Cd2Hg2S3Te in No. 8, same cell size and shape as Hg2Zn2S3Te by hybrid DFT (HSE06) (remark: doubtful: the cells may differ in a second way, such as a distortion that only some of them made, so their differences needn't come from the stated change) => calculated E_gap 0.71 eV
HfSn3O8 in Cmmm, -2.25% biaxial strain in the (100) plane by PBE0@PBE => calculated E_gap 4.77 eV
Ti2ScSrBa2O9 in No. 164 by MACE-MPA-0 (machine-learned potential) => bulk modulus B 144 GPa
CrRbSe2 in No. 166 by DFT (PBEsol) => magnetization M 0.75 μ_B/atom